Calculated properties

When a phosphorus–vacancy defect pair (P_Si–Va_C) in 3C-silicon carbide (F-43m) (3C polytype, charge 0, spin 1/2, about Cs symmetry, nucleus: Si with 4 C at 1.87 to 1.89 Å, 3.03 Å from the atom with the most spin) is calculated with r²SCAN on HSE06 geometries (remark: the isotropic part lacks core polarization), the A_iso(²⁹Si) is -20.6 MHz and the anisotropic ²⁹Si hyperfine constant b (A∥ = a + 2b) is -2.80 MHz.

When a Si atom (in ClH2Si; bonded to 2 H and Cl, and to Ge of the surface) of reacted SiH2Cl2 (split into ClH2Si (on Ge) and Cl (on Si)) on uncovered (100) face of Si0.5Ge0.5, reconstructed into asymmetric dimers with primitive (2×2) periodicity (coverage 0.82 per nm²) is calculated with r²SCAN ΔSCF on r²SCAN+rVV10 geometries (remark: its lab check passed, but had no case like this; one random arrangement of the alloy; other products may be lower), the BE(Si 2p3/2) relative to E_vac of the surface prior to adsorption (single-line experimental calibration) is 105.95 eV, the Si 2p3/2 binding energy shift relative to the substrate peak is 1.74 eV, the initial-state contribution to the Si 2p3/2 core-level shift relative to the substrate peak is 0.64 eV and the final-state relaxation term in BE(Si 2p3/2) − BE(substrate Si 2p3/2) is 1.10 eV.